Compound  Symmetry  Case  Method  Remark  Result  experiment
ScZrCN  P4/mmm  -  r2SCAN  -  V/N 12.3 Å3/atom  -
Ba2TiTeO6  Fm-3m  -  HSE06  -  calculated energy band gap 2.45 eV  -
lithium rhenium nitride LiReN2  P6_3/mmc  -  HSE06  -  calculated direct band gap 2.92 eV  -
zinc iron oxide ZnFe6O7  C2  -  r2SCAN+U  -  crystallographic density Dx 5.96 g/cm³; formation energy with respect to competing phases 31 meV/atom  -
lithium lutetium oxide LiLuO2  I4_1/amd  -  HSE06  without LO-TO splitting  highest-frequency Γ mode without LO–TO splitting 532 cm-1  -
YPdCu4 intermetallic  F-43m  -  r2SCAN  -  V/N 14.4 Å3/atom  -
SbOBr  P2_1  -  r2SCAN+D4  -  calculated energy band gap 2.57 eV  -
Sc2RhPd  Fm-3m  -  PBEsol  -  formation energy per atom -0.94 eV atom⁻¹  -
KNaB10C2  I4/m  -  r2SCAN  -  calculated energy band gap 1.28 eV  -
RbTlP2Se6  Imm2  -  HSE06  -  calculated direct band gap 1.58 eV  -
HfTaCN  P4/mmm  -  r2SCAN  -  crystallographic density Dx 14.08 g/cm³; cohesive energy of the solid 7.92 eV atom⁻¹; Fermi-level density of states 0.31 per eV per atom  -
Cs2CuHCl6  I4/mmm  -  r2SCAN+rVV10  -  net spin moment 0.00 μB per atom  -
ThAu2Al2 intermetallic  I4/mmm  -  PBEsol  -  mean linear thermal expansion coefficient at room temperature (full QHA, PBEsol) 10.6 ppm/°C; proportion of the positive thermal expansion contribution cancelled by negative-Grüneisen phonons at room temperature in PBEsol 0.0 %  -
Al2TeS2  Cmc21  -  r2SCAN+rVV10  -  net spin moment 0.00 μB per atom  -
lanthanum carbide LaC8  P6/mmm  -  r2SCAN  -  formation energy per atom -0.08 eV atom⁻¹  -
BaNi2Si2  I4/mmm  -  r2SCAN, from the optical spectrum  -  ωp,intra 4.87 eV  -
rubidium mercury scandium selenide RbHgScSe3  Cmcm  gap: own, wavelength: 2000, thickness: 500  r2SCAN+rVV10 with independent particles and r2SCAN+rVV10's gap, where absorption reaches 1 per μm  -  threshold energy hν for an absorption coefficient of 1 per micron 1.85 eV  -
K2(NO2)I  Cm  -  BSE on r2SCAN  -  oxygen K-edge XANES linear dichroic signal 8.848 Mb; energy of the first O K-edge peak below the conduction band minimum (BSE) 6.2 eV  -
PaRe2  Fd-3m  -  r2SCAN  -  net spin moment 0.00 μB per atom  -
NaOH·H2O  Cc  -  PBE0  -  calculated energy band gap 6.43 eV  -
Rb2KMoO3F3  R3  -  r2SCAN  -  formation energy per atom -2.68 eV atom⁻¹  -
LiAgAu2 intermetallic  P4/mmm  -  r2SCAN  -  solar absorptance αs (flat surface) 19 %; −Re(ε)/Im(ε) at a wavelength of 633 nm 3.08; R at 633 nm 86 %; light transmittance τv of a layer of thickness 10 nm under daylight illumination 52 %; polarization contrast in reflectance at 633 nm 17 points; intermediate-to-maximum principal plasma frequency ratio 1  -
yttrium carbide YC2  C2/m  -  r2SCAN  -  crystallographic density Dx 4.73 g/cm³; formation energy with respect to competing phases 33 meV/atom; cohesive energy of the solid 6.83 eV atom⁻¹; Fermi-level density of states 0.09 per eV per atom  YC2 (I4/mmm): density = 4.58 g/cm³ (X-ray density); YC2 (tetragonal, I4/mmm): cohesive energy = 6.81 eV per atom (atomization energy from thermochemical data at 298 K)
scandium gallium nitride ScGaN2  P3m1  -  r2SCAN+rVV10  -  net spin moment 0.00 μB per atom  -